Compound	Theory	Shortest bond from adsorbate C to surface Si [Å]	Shortest bond from adsorbate N to surface Ni [Å]	Shortest bond from adsorbate Si to surface Ni [Å]	Shortest bond from adsorbate Si to surface Si [Å]	Shortest bond from adsorbate N to surface Si [Å]	C-C bond length within the adsorbate [Å]
cyclo[C(CH$_{3}$)N(CH$_{3}$)SiN(CH$_{3}$)] on NiSi(010) with mixed Ni–Si termination (cell axes ordered b < a < c)	rev-vdW-DF2	2.00	2.10	2.36	2.61	1.87	1.51